Relaxed structures from a DFT study of perovskite BaTiO3 with 1 Zn for Ti and 2 La for Ba in 8 formula units; lowest arrangement found, stress-free

They can include metastable forms, forms that only their symmetry keeps from distorting, and reference structures, such as a clean host or a free molecule. Many lattices were held, and may come from another functional. Learned potentials proposed many of the starting structures, and made any amorphous part.

A crystal, started in the perovskite structure (Ba6La2Ti7ZnO24), relaxed in PBEsol with the lattice free:
{"group": "Cm", "cell": {"a": 11.312, "b": 11.236, "c": 7.891, "beta": 90.05}, "sites": [["Ba", "2a", 0.4984, 0.5, 0.503], ["Ba", "2a", 0.4985, 0.5, 0.9965], ["Ba", "4b", 0.2462, 0.2479, 0.5037], ["Ba", "4b", 0.2462, 0.2479, 0.9957], ["La", "2a", 0.4826, 0, 0.9927], ["La", "2a", 0.4832, 0, 0.51], ["O", "2a", 0.2504, 0.5, 0.9972], ["O", "2a", 0.2506, 0.5, 0.4963], ["O", "2a", 0.2654, 0, 0.0106], ["O", "2a", 0.2656, 0, 0.4872], ["O", "4b", 0.0014, 0.2611, 0.4961], ["O", "4b", 0.0015, 0.2612, 0.0001], ["O", "4b", 0.1196, 0.1335, 0.7487], ["O", "4b", 0.1248, 0.3818, 0.7471], ["O", "4b", 0.1264, 0.3795, 0.2472], ["O", "4b", 0.1284, 0.1255, 0.2489], ["O", "4b", 0.375, 0.371, 0.7484], ["O", "4b", 0.3791, 0.3703, 0.248], ["O", "4b", 0.3868, 0.1188, 0.2483], ["O", "4b", 0.3913, 0.1191, 0.7484], ["Ti", "2a", 0.2377, 0.5, 0.2526], ["Ti", "2a", 0.2397, 0.5, 0.7529], ["Ti", "2a", 0.2408, 0, 0.2493], ["Ti", "4b", 0.4916, 0.2487, 0.2506], ["Ti", "4b", 0.4956, 0.254, 0.7509], ["Zn", "2a", 0.2451, 0, 0.7492]]}

A crystal, started in the perovskite structure (Ba6La2Ti7ZnO24), relaxed in r2SCAN+rVV10 with the lattice free:
{"group": "Cm", "cell": {"a": 11.338, "b": 11.272, "c": 7.921, "beta": 90.05}, "sites": [["Ba", "2a", 0.4992, 0.5, 0.5031], ["Ba", "2a", 0.4993, 0.5, 0.9966], ["Ba", "4b", 0.2467, 0.2475, 0.5037], ["Ba", "4b", 0.2467, 0.2475, 0.9958], ["La", "2a", 0.4844, 0, 0.9932], ["La", "2a", 0.4848, 0, 0.5097], ["O", "2a", 0.249, 0.5, 0.4956], ["O", "2a", 0.2491, 0.5, 0.9966], ["O", "2a", 0.2648, 0, 0.4868], ["O", "2a", 0.2648, 0, 0.011], ["O", "4b", 0.0013, 0.2605, 0], ["O", "4b", 0.0013, 0.2604, 0.4956], ["O", "4b", 0.1193, 0.1335, 0.7486], ["O", "4b", 0.1246, 0.3822, 0.7471], ["O", "4b", 0.1259, 0.3802, 0.2469], ["O", "4b", 0.1283, 0.1252, 0.2488], ["O", "4b", 0.375, 0.3711, 0.7483], ["O", "4b", 0.3789, 0.3702, 0.248], ["O", "4b", 0.3867, 0.1195, 0.2483], ["O", "4b", 0.391, 0.1198, 0.7482], ["Ti", "2a", 0.2376, 0.5, 0.2534], ["Ti", "2a", 0.2399, 0.5, 0.7538], ["Ti", "2a", 0.241, 0, 0.2494], ["Ti", "4b", 0.4916, 0.2492, 0.251], ["Ti", "4b", 0.4957, 0.2542, 0.7513], ["Zn", "2a", 0.2458, 0, 0.7493]]}

A crystal, started in the perovskite structure (Ba6La2Ti7ZnO24), relaxed in LDA with the lattice free:
{"group": "Cm", "cell": {"a": 11.175, "b": 11.121, "c": 7.831, "beta": 90.01}, "sites": [["Ba", "2a", 0.4996, 0.5, 0.5026], ["Ba", "2a", 0.4996, 0.5, 0.9959], ["Ba", "4b", 0.2469, 0.2475, 0.5032], ["Ba", "4b", 0.2469, 0.2475, 0.9953], ["La", "2a", 0.4856, 0, 0.9917], ["La", "2a", 0.4857, 0, 0.5079], ["O", "2a", 0.2485, 0.5, 0.9987], ["O", "2a", 0.2485, 0.5, 0.4979], ["O", "2a", 0.2649, 0, 0.0102], ["O", "2a", 0.2649, 0, 0.4878], ["O", "4b", 0.0011, 0.2605, 0.4968], ["O", "4b", 0.0011, 0.2606, 0.0007], ["O", "4b", 0.1199, 0.1329, 0.7489], ["O", "4b", 0.1234, 0.3815, 0.7484], ["O", "4b", 0.1249, 0.3794, 0.2484], ["O", "4b", 0.1275, 0.1261, 0.249], ["O", "4b", 0.374, 0.3721, 0.7488], ["O", "4b", 0.3776, 0.3715, 0.2487], ["O", "4b", 0.3857, 0.1189, 0.2488], ["O", "4b", 0.3902, 0.1195, 0.7489], ["Ti", "2a", 0.2399, 0.5, 0.2503], ["Ti", "2a", 0.242, 0.5, 0.7504], ["Ti", "2a", 0.243, 0, 0.2491], ["Ti", "4b", 0.4932, 0.2492, 0.2495], ["Ti", "4b", 0.4964, 0.2531, 0.7496], ["Zn", "2a", 0.2458, 0, 0.7491]]}
